Calculated properties

SevenNet-0 (machine-learned potential) predicts that a Li-for-Cu substitution (LiCu) in Cu2ErY (space group No. 225) (1 of 16 replaced) has a substitution energy of 0.69 eV.

optB86b-vdW predicts that an In-for-Al substitution (InAl) (site 2 of 3) in Al7CuRu8 (space group No. 139) (1 of 14 replaced) (remark: doubtful: it includes the strain energy of another functional's geometry) has a substitution energy of 2.03 eV.

MACE-MPA-0+D3(BJ) (machine-learned potential) predicts that a Si-for-N substitution (SiN) in Ca2NCl (calcium nitride chloride) (space group No. 166) (1 of 7 replaced) has a substitution energy of 3.54 eV.

r2SCAN predicts that an Ag-for-Au substitution (AgAu) in AuLi3 (space group No. 225) (1 of 8 replaced) (remark: doubtful: it includes the strain energy of another functional's geometry) has a substitution energy of 1.13 eV.

PBEsol gives Zn substituting for Mg in LiMgPtSn (space group F-43m) (1 in 8) a substitution energy of 0.64 eV.

optB88-vdW predicts that Si substituting for Al in AlB2P3 (space group P3m1) (1 in 4) (remark: doubtful: it includes the strain energy of another functional's geometry) has a substitution energy of 1.10 eV.

PBE gives a N-for-O substitution (NO) (site 2 of 2) in Fe2HfO6Zn (space group No. 146) (1 of 24 replaced) a substitution energy of 3.70 eV.

MACE-MPA-0 (machine-learned potential) gives a Fe-for-Co substitution (FeCo) (site 1 of 2) in Co2IrNiSi4 (space group No. 6) (1 of 8 replaced) a substitution energy of 0.17 eV.

r2SCAN gives a Mo-for-Nb substitution (MoNb) in ordered Ta0.8Nb0.2N (space group No. 187) (1 of 4 replaced) a substitution energy of 1.69 eV.

PBEsol gives Ge substituting for Sb in AgSbO3 (space group Fd-3m) (1 in 8) a substitution energy of 0.55 eV.

LDA gives a Zn-for-Ga substitution (ZnGa) in Al2GaInO6 (space group No. 146) (1 of 4 replaced) (remark: doubtful: it includes the strain energy of another functional's geometry) a substitution energy of 2.92 eV.

LDA predicts that a P-for-S substitution (PS) (site 1 of 3) in ordered ZnS0.75Se0.25 (space group No. 156) (1 of 12 replaced) has a substitution energy of 2.35 eV.

PBE predicts that a Ga-for-Zn substitution (GaZn) in AsNaZn (space group No. 129) (1 of 8 replaced) (remark: doubtful: it includes the strain energy of another functional's geometry) has a substitution energy of 0.48 eV.

r2SCAN predicts that a Cd-for-Cu substitution (CdCu) in stannite Cu2GeTe4Zn (1 of 8 replaced) has a substitution energy of -0.10 eV.

PET-OMAD-S (machine-learned potential) predicts that a vanadium-for-Ti substitution in C3Hf2Ti (space group No. 10) (1 of 4 replaced) has a substitution energy of 1.03 eV.

MACE-MPA-0+D3(BJ) (machine-learned potential) gives a Ge-for-Sb substitution (GeSb) (site 4 of 6) in SSb2Te2 (space group No. 1) (1 of 12 replaced) a substitution energy of 0.02 eV.

PBE+D3 predicts that a C-for-N substitution (CN) in Li3N-type trisodium nitride (1 of 8 replaced) (remark: doubtful: the cell isn't fully relaxed) has a substitution energy of 3.56 eV.

PBE predicts that a Ga-for-Si substitution (GaSi) (10-fold site) in CoNiSi4 (space group No. 59) (1 of 16 replaced) (remark: doubtful: it includes the strain energy of another functional's geometry) has a substitution energy of 0.34 eV.

SevenNet-0 (machine-learned potential) gives Ti substituting for Zr in ZrAl3 (space group C2/m) (1 in 8) a substitution energy of 0.26 eV.

PBE+D3(BJ) predicts that a Zn-for-Mg substitution (ZnMg) in Al4Mg (space group No. 2) (1 of 7 replaced) (remark: doubtful: it includes the strain energy of another functional's geometry) has a substitution energy of -0.09 eV.

PBE predicts that a Zn-for-Ga substitution (ZnGa) (site 3 of 5) in AlAs2Ga5P4 (space group No. 156) (1 of 15 replaced) (remark: doubtful) has a substitution energy of 0.71 eV.

r2SCAN gives a Bi-for-Te substitution (BiTe) in ordered CdSe0.75Te0.25 (space group No. 123) (1 of 4 replaced) (remark: doubtful) a substitution energy of 1.53 eV.

r2SCAN gives a Te-for-As substitution (TeAs) (site 2 of 2) in ordered AlP0.25As0.75 (space group No. 25) (1 of 12 replaced) (remark: doubtful) a substitution energy of 1.50 eV.

PBEsol predicts that an O-for-F substitution (OF) in rutile magnesium difluoride (space group No. 136) (1 of 16 replaced) has a substitution energy of 4.06 eV.

LDA gives a Br-for-Se substitution (BrSe) (site 1 of 4) in ordered In0.75Ga0.25Se (space group No. 156) (1 of 16 replaced) (remark: doubtful: it includes the strain energy of another functional's geometry) a substitution energy of 0.15 eV.

PW91 gives Ge substituting for Si in FeSi-type RuSi (space group P213) (1 in 16) (remark: doubtful: it includes the strain energy of another functional's geometry) a substitution energy of 0.81 eV.

PBE+D3(BJ) gives In substituting for Sn (site 2 of 2) in TiSn2NbS8 (space group P3m1) (1 in 6) a substitution energy of 0.65 eV.

PBEsol predicts that an In-for-Sb substitution (InSb) in BiNb6Sb (space group No. 200) (1 of 4 replaced) has a substitution energy of 1.37 eV.

PBE gives an In-for-Ga substitution (InGa) (site 1 of 2) in ordered Ga0.5Al0.5N (space group No. 156) (1 of 8 replaced) (remark: doubtful: it includes the strain energy of another functional's geometry) a substitution energy of 1.56 eV.

LDA predicts that Ge substituting for As (site 6 of 6) in In3Ga2AlAs6 (space group P3m1) (1 in 18) (remark: doubtful: it includes the strain energy of another functional's geometry) has a substitution energy of 1.37 eV.

r2SCAN predicts that a Cl-for-O substitution (ClO) in CIn2La6O (space group No. 123) (1 of 4 replaced) (remark: doubtful: it includes the strain energy of another functional's geometry) has a substitution energy of 3.07 eV.

PBE predicts that a Si-for-As substitution (SiAs) (site 2 of 4) in Al2As4Ga3Sb (space group No. 8) (1 of 12 replaced) (remark: doubtful: it includes the strain energy of another functional's geometry) has a substitution energy of 1.33 eV.